Simulation summary

Interstitial N next to a vacancy of Ti in TiSi2 (space group Cmcm) was studied in DFT-r2SCAN (remark: not checked against measurements), where its defect formation energy relative to the lowest-energy N site at the Ti-rich limit where a native defect becomes spontaneous equals 2.12 eV, its defect formation energy relative to the lowest-energy N site at the Si-rich limit where a native defect becomes spontaneous equals 0.00 eV and its relative formation energy of N (most stable site = 0) at chemical potentials midway between the two limits equals 0.30 eV.
The Nb_As defect in α-As2Te3 (4i Wyckoff site, 6 Te neighbours, mean distance 2.87 Å, chemical potentials set to the elemental phases) was studied in r2SCAN+rVV10 with HSE06 band edges (remark: not checked against measurements), where its defect formation enthalpy with the Fermi energy at midgap equals -0.81 eV and its stable charge state q at midgap EF equals 1 e.